Calculated properties

At the PBEsol on HSE06 geometries level, the V_{O}–Ga_{Hf} pair in HfZrO4 (hafnium zirconate) (space group Pc) (polar orthorhombic phase, Hf and Zr in alternate (001) planes, charge -2, spin 1/2, on the O site with 2 Hf and 1 Zr at a mean 2.11 Å, about C1 symmetry, nucleus: Zr with 7 O at 2.05 to 2.30 Å, with the most spin) shows a net spin on the atom (in its Voronoi cell) of 0.228 electrons.
At the r2SCAN meta-GGA level, a Zn atom (bonded to 4 O; 2.45 Å from the defect) at interstitial H (charge +1; as a hydroxyl; nearest metals Zn at 2.4 Å, Zn at 2.4 Å, In at 2.6 Å, Ga at 2.7 Å and In at 2.9 Å) in amorphous InGaZnO_x (In/Ga/Zn molar ratio 5/1/6) (remark: such values missed their lab check; a learned potential made the glass) shows a quadrupole coupling C_Q of ⁶⁷Zn of -15.1 MHz and a field-gradient asymmetry η of 0.69.
According to rev-vdW-DF2, Si adatom on Ir(211) precovered with 3.7 Si atoms per nm² (slab area 1.09 × 10⁻¹⁴ cm² per cell) has a shortest bond from adsorbate Si to surface Ir of 2.46 Å and a shortest bond from adsorbate Si to surface Si of 2.77 Å.
At the r2SCAN ΔSCF level, an O atom (bonded to 3 Hf at 2.01 to 2.20 Å; 3.1 Å from the defect's centre; 4.3 Å into the amorphous HfO2 from the electrode's outer plane) at interstitial N (2.2 Å into the amorphous HfO2 from the electrode's outer plane) in a stack of non-crystalline HfO2 confined between the (001) faces of two TiN electrodes (remark: atoms' shifts narrowly missed their lab check; one small model of the interface; the stack has a lower, rebuilt form; includes a wider rearrangement of the stack; the shift's zero is unsure by a few tenths of an eV) shows a core-level O 1s binding-energy shift (relative to the mean line 3 to 5.5 Å from the metal in the amorphous HfO2 without the defect) of -0.93 eV.
At the r2SCAN+rVV10 level, EtOH adsorbed on Ge(111), with one Cl on each top Ge atom (coverage 0.80 × 10¹⁴ cm⁻², molecular state) (remark: not checked against measurements) shows an adsorption energy (negative if bound) of -0.24 eV.
According to r2SCAN molecular dynamics, one impact of a neutral 50 eV Ar atom on amorphous Al2O3 with fluorine, reconstructed (impact along the surface normal, aimed at 0.1 Å from the centre of the broadest gap between the top-lying atoms, b = 0.39 Å relative to Al 1.4 Å below the top and b = 1.55 Å relative to O 0.9 Å below the top, slab at 0 K, depths from the host's highest atom, sign negative above it) (remark: one trajectory, not a mean; a learned potential made the glass) has a distance from the projectile to its nearest atom (at 33.1 fs) of 2.22 Å, a distance from the projectile to its nearest atom (at 52.9 fs) of 2.57 Å, a distance from the projectile to its nearest atom (at 102.1 fs) of 2.68 Å, a distance from the projectile to its nearest atom (at 124.8 fs) of 2.78 Å, a distance from the projectile to its nearest atom (at 146.2 fs) of 2.56 Å and a distance from the projectile to its nearest atom (at 187.4 fs) of 3.21 Å.
According to r2SCAN with half a core hole, an O atom (neighbours Zn at 2.05 Å (which has 5 O), In at 2.09 Å (6 O), Zn at 2.10 Å (5 O), In at 2.13 Å (6 O)) in amorphous InZnO_x (In/Zn = 2/1) (defect-free, melt-quenched sample 1, broadened by 1 eV, energy scale aligned to the experimental peak of ZnO) (remark: not checked against measurements; a learned potential made the glass) has a peak cross-section of the O K-edge absorption (1st of 4 peaks) of 1.15 Mb, a peak cross-section of the O K-edge absorption (2nd of 4 peaks) of 0.88 Mb, a peak cross-section of the O K-edge absorption (3rd of 4 peaks) of 0.84 Mb and a peak cross-section of the O K-edge absorption (4th of 4 peaks) of 0.86 Mb.
At the r2SCAN meta-GGA level, Ag on Si's site in 3C-SiC (space group F-43m) (in its lowest form at each charge) (remark: the spin is unsure; not checked against measurements) shows a transition level above valence band (0/-1) of 1.30 eV, a pressure coefficient of the transition level's height above the valence band (0/-1) of 3 meV/GPa and a pressure coefficient of the transition level's depth below the conduction band (0/-1) of -6 meV/GPa.
At the r2SCAN on r2SCAN+rVV10 geometries level, a C atom (bonded to 3 H and C; one of 2 alike) of intact adsorbed HNEt2 on Ru(0001)-p(2×2)-O (θ = 1/4, hcp sites) (areal coverage of 0.99 per square nanometer) (remark: the hole is probably overscreened in this small cell) shows a Bader charge of C (with the core hole, counting its charge) of -1.11 e and an adsorbate's gain of Bader electrons with the core hole (which overstates the charge transfer) of 0.30.
According to ωB97M-V with measured sublimation enthalpies and rev-vdW-DF2's formation energy of the solid, the reaction Sc(Me-amd)Cp2(g) + 5/2 [AlI3]2(g) + 6 H2(g) → Al3Sc(s) + 2 AlCp(g) + CH3NCCH2(g) + HCN(g) + 15 HI(g) (Me-amd: N,N'-dimethylacetamidinate) (remark: this method missed its lab check) has a reaction enthalpy at 298 K of 23.39 eV.
At the r2SCAN+rVV10 level, the etch step (*N)3Si(OH) + H2O(g) → (*N)2Si(OH)2 + *NH (H2O breaking the Si-N back bond) on Si3N4 (amorphous, surface NH2: 4.3 nm⁻², surface NH: 4.3 nm⁻²) (Si site, starting coordination 1 O (1.65 Å) + 3 N (1.73, 1.78, 1.79 Å), rupture of the 1.79 Å bond, lateral cell area 1.16 nm²) (remark: one patch of a glass that a learned potential made; one site of one small amorphous model; the surface is metastable, as it has a lower form) shows a highest occupied level of the slab (before the step, relative to vacuum) of -4.58 eV, a lowest unoccupied level of the slab (before the step, relative to vacuum) of -0.79 eV, a change in the cell's outward dipole (at the transition state, from the surface before the step) of -0.13 e Å and a Hirshfeld charge of the reacting N atom (at the transition state) of -0.32 e.
At the r2SCAN meta-GGA level, C on Si's site with added H near the interface of nitrided SiO2 on 4H-SiC(11-20) (0.9 Å into the 4H-SiC from interface 1) (remark: one site in one model; the passivant doesn't stay bonded at the defect; the same calculation in HSE06 missed its lab check) shows a transition level above valence band of 4H-SiC (+1/0) of 1.76 eV and a transition level above valence band of 4H-SiC (0/-1) of 1.92 eV.
According to transition-state theory on HSE06-D3(BJ)//r2SCAN+rVV10, the reaction O-La(iPrCp)2* + O3 → O-La(iPrCp)(iPrCpO3)* (oxidant's insertion; following O-H* + La(iPrCp)3 → O-La(iPrCp)2* + iPrCpH; the grafted La is bonded to two O and two OH of the surface) on α-cristobalite SiO2(101) with 4.9 single silanols per nm² (1.63 nm² cell) (remark: not checked against measurements; a barrierless path may exist; a higher saddle may lie on the way; an electron probably moves on adsorption; its electronic state is in doubt; one determinant describes ozone poorly; the reference surface relaxed to a lower form; the surface has already gained unpaired spins) has a log10 of the rate constant of crossing the barrier in s⁻¹ (from the adsorbed state, 100 °C) of -1.7, a log10 of the rate constant of crossing the barrier in s⁻¹ (from the adsorbed state, 200 °C) of 1.2, a log10 of the rate constant of crossing the barrier in s⁻¹ (from the adsorbed state, 300 °C) of 3.0 and a log10 of the rate constant of crossing the barrier in s⁻¹ (from the adsorbed state, 400 °C) of 4.4.
According to r2SCAN+rVV10//rev-vdW-DF2, SiH adsorbed on Pt(111) (remark: the same calculation in rev-vdW-DF2 missed its lab check) has a formation energy (against SiH4(g) and H2(g)) of -2.57 eV.
At the HSE06 hybrid DFT level, the Ti_{Zr}–La_{Zr} pair in monoclinic zirconium oxide (charge -2, spin 1/2, about C1 symmetry, nucleus: Ti with 7 O at 1.92 to 2.66 Å, part of the defect and with the most spin) (remark: transition-metal guests' couplings missed their lab check; much of the isotropic part may be the PAW potential's error; the orbital term is left out, and may be large) shows an isotropic ⁴⁷Ti hyperfine coupling a of 44.9 MHz.
According to HSE06 ΔSCF on r2SCAN geometries, the V_{O}–Sr_{La} pair in hexagonal lanthanum(III) oxide (charge -1, on the O site with 6 La at 2.73 Å, atom: Sr with 6 O at 2.42 to 2.88 Å, part of the defect) (remark: such values missed their lab check, which had only other elements) has a core-level Sr 3d binding-energy shift (relative to Sr on La's site at charge -1) of -0.41 eV.